Within RPBE//r2SCAN+rVV10, the reaction O-GaMe2* + H2O → O-GaMe(OH)* + CH4 (co-reactant's ligand exchange; following O-H* + GaMe3 → O-GaMe2* + CH4; the grafted Ga is bonded to one O and one OH of the surface) on OH-covered bixbyite In$_{2}$O$_{3}$(111), bridging OH site density 3.4 per nm² (1.78 nm² supercell) (remark: r2SCAN+rVV10 missed its lab check on barriers; the barrier may be largely the molecule's release from another site) is found to have an activation barrier relative to the adsorbed state of 0.98 eV, a relative energy of the transition state (zero = separated reactants) of 0.54 eV, an activation energy of the reverse reaction starting from an intermediate of 0.71 eV and an overall barrier height, largest energy difference between any state and a later, higher one, counting desorption of 1.34 eV.
An O atom (bonded to 2 In, 1 Ga and 1 Zn; 2.85 Å from the defect) at an O vacancy (charge +2; the missing O was bonded to 2 In and 1 Ga; nearest metals Ga at 1.9 Å, In at 2.4 Å, In at 2.6 Å, Ga at 3.5 Å and Ga at 3.5 Å) in a-InGaZnO$_{4}$ (cooling rate 270 K/ps) was studied in LAK on r2SCAN geometries (remark: such values missed their lab check; a learned potential made the glass), where its ¹⁷O quadrupole coupling C_Q (eQV_zz/h) equals 3.48 MHz.
Within ωB97M-V//ωB97X-D3(BJ), loss of NCO from gas-phase Ga(NCO)$_{3}$⁺ to form Ga(NCO)$_{2}$⁺ (remark: not checked against measurements) is found to have a dissociation energy D_0 of 1.37 eV.
An ordered monolayer of the sulfonic acid C12H26O3S (R-SO3H → RSO3* + ½ H2, R = dodecyl) on bare Ru(0001) (4.54 molecules per nm², 2 per cell) was studied in optB88-vdW on rev-vdW-DF2 geometries (remark: this kind of calculation missed its lab check; such changes were mostly too negative; noisy by about 0.05 eV), where its work-function modification Δϕ due to the coating equals -3.00 eV.
Re at the Si position (Re$_\text{Si}$) in 4H-silicon carbide (Si(h) site, total magnetization 1 μ_B (q = 0) and 0 μ_B (q = -1)) was studied in HSE (remark: such energies were too low in their lab check), where its E$_{em}$ for electron capture at q = 0 (vertical, if radiative) equals 0.27 eV, its vertical defect-to-conduction-band transition energy, initial charge -1 equals 0.74 eV, its E$_{em}$ for hole capture at q = -1 (vertical, if radiative) equals 2.41 eV and its E$_{abs}$ for hole photoemission to the valence band from q = 0 (vertical) equals 2.87 eV.
a free-standing Hf$_{0.5}$Zr$_{0.5}$O$_{2}$ slab (parent phase: monoclinic P21/c, orientation: (111), cation layers: 2) (alternating Hf/Zr planes, optimized in-plane lattice constants, areas from the as-cut cell, no adsorbates) was studied in r2SCAN+rVV10 (remark: not checked against measurements; the film left that phase as it relaxed, and what it became depends on the search; the k-mesh can miss a band edge), where its IP (average of both sides) equals 7.79 eV, its electron affinity averaged over both surfaces equals 3.09 eV and its computed E$_{gap}$ (counting any surface states) equals 4.69 eV.
Within DD-PBE0 on HSE06 geometries, interstitial Ta (Ta$_\text{i}$) in silicon (charge +2, spin 3/2, about Td symmetry, nucleus: Si with 4 Si at 2.35 to 2.36 Å, 5.96 Å from the atom with the most spin, mean of 12 alike) (remark: sensitive to the k-mesh) is found to have a Voronoi spin population of the atom of 0.009 electrons.
Within ωB97M-V//ωB97X-D3(BJ), an intermediate formed when ZrCl$_{4}$ undergoes gas-phase ligand exchange with AlH$_{3}$ to yield ZrHCl$_{3}$ and AlH$_{2}$Cl (S = 0, new bonds formed and old bonds not yet broken) (remark: not checked against measurements) is found to have a H − H(separated reactants) at 298 K of -101.5 kJ/mol.
Within harmonic transition-state theory on optB88-vdW//rev-vdW-DF2, the surface reaction SiHN(C(CH$_{3}$)(NCH(CH$_{3}$)$_{2}$))(CH(CH$_{3}$)$_{2}$)(ads) → SiN(C(CH$_{3}$)(NCH(CH$_{3}$)$_{2}$))(CH(CH$_{3}$)$_{2}$)(ads) + H(ads) on NiSi(111) with Ni/Si termination (remark: the same calculation in rev-vdW-DF2 missed its lab check on barriers; the surface itself rearranges) is found to have a decadic logarithm of the forward rate coefficient in s⁻¹ at 200 °C of 12.7, a decadic logarithm of the forward rate coefficient in s⁻¹ at 300 °C of 12.8, a decadic logarithm of the forward rate coefficient in s⁻¹ at 400 °C of 12.8 and a log10 of the reverse rate constant in s⁻¹ at 300 °C, per site at unit coverages of 6.2.
Within optB88-vdW//r2SCAN+rVV10, the reaction AcOH → OAc* + H* (by O-H scission, opening one of the surface's Si-O bonds; AcOH = acetic acid) on methylated a-SiO$_{2}$ representing SiOCH, with surface densities of 2.8 nm⁻² for Si-CH$_{3}$ and 1.4 nm⁻² for OH (surface cell area 1.45 nm²) (remark: not checked against measurements; one patch of a glass that a learned potential made; the slab may have a lower form) is found to have a ΔE$_{rxn}$ (separated reactants → adsorbed products) of 0.02 eV.
Within r²SCAN, an O atom (bonded to 2 In and 1 Ga at 1.95 to 2.13 Å) in amorphous multicomponent oxide with In, Ga and Zn cations in a mole ratio of 2:2:1 (quenched structure 8, no defects) (remark: such values missed their lab check; a learned potential made the glass) is found to have a ¹⁷O quadrupole coupling C_Q (eQV_zz/h) of 3.09 MHz and an EFG asymmetry parameter η of 0.65.
Within ωB97M-V//r2SCAN+rVV10, Ge(OEt)4 adsorbed on hydroxylated α-Al2O3(0001), with 15.3 bridging OH per nm² (coverage 0.73 per nm², intact) (remark: not checked against measurements) is found to have a binding energy to the surface (negative if bound) of -1.23 eV.
Within r²SCAN, a freestanding nanowire (growth direction [100], diameter 0.59 nm) of rhodium silicide (P2$_{1}$3) (wire stoichiometry Rh$_{5}$Si$_{5}$, 10 atoms in the 1D unit cell) (remark: not checked against measurements; partly reconstructed from the ideal cut) is found to have an energy ΔE above the bulk crystalline phase (T = 0 K) of 0.893 eV/atom and an excess energy per unit nominal surface area at 0 K of 1.64 J/m2.
Within transition-state theory on r2SCAN+rVV10, triethylaluminium adsorbed on a full inhibitor layer of aniline (bound by aniline → C6H6N* + ½ H2; 2.0 per nm²) on clean W(110) surface (surface cell area 1.48 nm²) (remark: not checked against measurements; the inhibitors move aside, over an unknown barrier; with estimated vibrations) is found to have an activation energy for molecular desorption from the Arrhenius equation at 250 °C of 2.12 eV, a log10(ν$_{des}$ / s⁻¹) for desorption of the intact molecule at 250 °C of 20.4, a log10 of the molecular desorption rate constant in s⁻¹ at 150 °C of -4.8, a log10 of the molecular desorption rate constant in s⁻¹ at 250 °C of 0.1 and a log10 of the molecular desorption rate constant in s⁻¹ at 350 °C of 3.3.
Within GGA-PBEsol, wurtzite AlN alloyed with Er at 33.3% of the cation sites (no applied stress, one SQS realization with cell contents Al$_{32}$Er$_{16}$N$_{48}$) is found to have an ε$_{⊥}$(0) relative to c at fixed strain of 10.33 and a low-frequency dielectric constant for E ∥ c, clamped cell of 13.58.
The reaction Si-O + H2 → Si-H + H-O of one molecule with one Si-O bond in BPSG with an atomic ratio B:P:Si = 3:2:14 (modeled as Si$_{28}$B$_{6}$P$_{4}$O$_{75}$) (one representative site, d(Si–O) = 1.62 Å, ∠Si–O–Si = 143°, attacked Si bound to 4 O, leaving O to 2 Si) was studied in PBE0-D3(BJ) on r2SCAN+rVV10 geometries (remark: the glass is a bond-switching model; a higher saddle may lie on the way), where its computed electronic gap of the cell at k = 0 in the transition state (TS) equals 7.35 eV.